DFT results

Calculations on GeCu2O4 in #15 with MACE-MPA-0+D3(BJ) (machine-learned potential) (remark: without LO-TO splitting) yield a maximum zone-center phonon frequency (no LO-TO splitting) of 662 cm^-1.
Calculations on Au3Sn6BiSb2 in C2/m (+0.75% uniaxial strain along [001]) with PET-OMat-S (machine-learned potential) (remark: without LO-TO splitting) yield a maximum zone-center phonon frequency (no LO-TO splitting) of 119 cm^-1.